Simulation summary

According to HSE06 on r²SCAN geometries, an O atom (neighbours Zn at 2.06 Å (which has 4 O), In at 2.09 Å (5 O), In at 2.12 Å (3 O), In at 2.17 Å (5 O); 2.53 Å from the defect) at an O vacancy holding one H (charge -1; as H on metal; the missing O was bonded to 1 In, 1 Ga and 1 Zn; nearest metals Ga at 1.8 Å, Zn at 1.9 Å, In at 2.6 Å, Ga at 2.8 Å and Ga at 3.4 Å) in low-density amorphous InGaZnO4 (5.53 g/cm³) (remark: such values missed their lab check; a learned potential made the glass; metals trap two of the electrons, and in HSE06 such forms are almost never as stable as charge +1; the sign means little, as η is near 1) has a quadrupole coupling C_Q of ¹⁷O of 2.17 MHz and a field-gradient asymmetry η of 0.94.
According to LAK on r²SCAN geometries, an O atom (bonded to 1 In and 3 Zn; 2.95 Å from the defect) at interstitial H (charge -1; as a hydroxyl; nearest metals In at 2.3 Å, In at 2.7 Å, Zn at 2.8 Å, In at 2.8 Å and Zn at 3.0 Å) in amorphous In-Zn oxide (In:Zn = 1:1) (remark: such values missed their lab check; a learned potential made the glass; it may ionize in a larger cell; metals trap two of the electrons, and in HSE06 such forms are almost never as stable as charge +1; includes a lasting rearrangement of the glass) has a quadrupole coupling C_Q of ¹⁷O of 1.33 MHz.